Calculated properties

formula  space group  case  theory  remark  result  experimental value
LiSn  #10  -  r2SCAN meta-GGA  -  energy of formation -0.33 eV/atom  LiSn (ζ): formation enthalpy = -70.2 kJ/mol, or -0.364 eV/atom
InCu  #63  -  DFT (PBEsol)  -  volume 17.1 Å³/atom  -
CrRu2Zn  Fm-3m  at 10 GPa  HSE06 hybrid DFT  -  density of states within about 0.2 eV of the Fermi level 0.279 states/eV per atom; mean Fermi velocity 3.185 10⁵ m/s  -
W3MoS4O4  Pm  -  HLE17  -  hole mass (harmonic mean over directions) 0.691 m_e  -
Zr2Cu4SiGe3  #38  -  MACE-MPA-0 (machine-learned potential)  -  transverse speed of sound in a polycrystal 2.666 km/s; elastic Debye temperature 358.5 K  -
Pd2PtSn  #123  ε_biax = -4.5% in the (001) plane  HSE06 hybrid DFT  without LO-TO splitting  top optical phonon 238 cm-1  -
PdPtZn10  #12  -  DFT (PBEsol)  -  density of states within about 0.4 eV of the Fermi level 0.243 states/eV per atom; highest zone-centre vibration of the computed cell 215.9 cm⁻¹; energy of mixing from PdZn5 and PtZn5 in the Cmmm structure -0.061 meV/atom  -
Na2SrMgBi2  #115  -  MACE-MPA-0 (machine-learned potential)  -  elastic constant C44 8.45 GPa; Poisson's ratio (Hill average) 0.298; longitudinal speed of sound in a polycrystal 2.674 km/s; transverse speed of sound in a polycrystal 1.435 km/s; elastic Debye temperature 146.7 K  -